Simulation summary

Formula & Symmetry & Case & Theory & Ionization energy [eV] \\
\hline
(10-1)-oriented AsSb2Se2 surface & C2/m, monoclinic & Sb termination above Se and As, from the bulk band edges & HSE & 4.18 \\
(0001)-oriented MoSe8W3 surface & P-6m2, hexagonal & Se termination above Mo, from the bulk band edges & HSE & 5.24 \\
(110)-oriented Al2As6Sr5 surface & Pbam, orthorhombic & Al termination above As, from the bulk band edges & HSE & 4.52 \\
(101)-oriented Cd2CuInS4 surface & I-42m, tetragonal & half a plane of Cu termination above S, from the bulk band edges & r²SCAN & 5.51 \\
(10-11)-oriented hexagonal elpasolite AlCs2F6Na surface & R-3m, rhombohedral & 0.5 F (out of 3 F) termination above F, from the bulk band edges & r²SCAN & 7.70 \\
(2-1-14)-oriented Ir2O6Sr surface & P-31m, trigonal & SrO (out of SrIr2O2) termination above 2 O, Ir2O (out of SrIr2O2) and 2 O, from the bulk band edges & HSE & 5.59 \\
thenardite (Na2SO4) & Fddd & (010) surface, ending in 2 O over Na, from the bulk band edges & r²SCAN & 7.47 \\
stannite CuZn2InS4 & I-42m & (101) surface, ending in half a plane of Cu over S, from the bulk band edges & r²SCAN & 5.57 \\